Computed values

ScNbC₂ (R3̄m), +0.5% biaxial strain in the (0001) plane
functional: DFT-PBE
lattice parameter a: 3.218 Å
lattice parameter c: 15.87 Å
density ρ: 5.665 g cm⁻³
mean NN distance: 2.260 Å
shortest C nearest-neighbour distance: 2.238 Å
longest C–neighbour distance in the first coordination sphere: 2.325 Å

Mg₄STe₃ (P4̄m2), +1.5% biaxial strain in the (001) plane
functional: PET-OMat-S (machine-learned potential)
remark: without LO-TO splitting
highest optical phonon frequency at Γ: 295 cm-1

WMo₂N₃ (P6₃/mmc), at 2.5 GPa
functional: MACE-MPA-0 (machine-learned potential)
volume: 10 A^3/atom

Ti2MnFe (P4/mmm)
functional: DFT-PBE
magnetic moment per atom: 0.1 μB per atom

CsRbCl₂ (P3̄m1)
functional: DFT-PBEsol
lowest zone-center optical phonon frequency (negative if imaginary): 47.57 cm-1
mean electronic dielectric constant ε_∞: 2.470

Ga₅AlP₆ (Cm), -1% biaxial strain in the (001) plane
functional: DFT-PBE
hole effective mass (harmonic mean over directions): 0.244 m₀

Li₂AuP (P6₃/mmc)
functional: DFT-PBEsol
remark: without LO-TO splitting
highest optical phonon frequency at Γ: 438 cm-1

BiSb₃S₂Te₄ (Cm)
functional: PBE+D3(BJ)
ΔE_f: -0.2 eV/atom

hafnium titanate (P2₁/m)
functional: PET-OMAD-S (machine-learned potential)
volume: 18 A^3/atom

Cu₂InGaO₄ (P3̄m1)
functional: mBJ
effective mass of electrons: 0.56 m₀

BaK₃ (Fm3̄m)
functional: DFT-r2SCAN
remark: without LO-TO splitting
highest optical phonon frequency at Γ: 80 cm-1

titanium orthosilicate (Cmmm), -0.75% uniaxial strain along [100]
functional: DFT-PBE
E_strain: 0.755 meV/atom
σ_uniaxial (tensile > 0): -3.079 GPa